DFT results

Formula; System; Functional; Remark; Equilibrium defect charge at E_F − E_V = 0, referenced to the 4H-SiC valence band [e]; Stable charge state at the CBM of 4H-SiC [e]
C vacancy (V_C) near the SiO2/4H-SiC(11-20) interface; in 4H-SiC, 2.3 Å from interface 1, site coordinated by 4 Si; r2SCAN; "one site in one model; shallow levels aren't counted; the carrier is trapped on other atoms nearby; involves a charge that breaks a bond of the interface's own"; 1; -1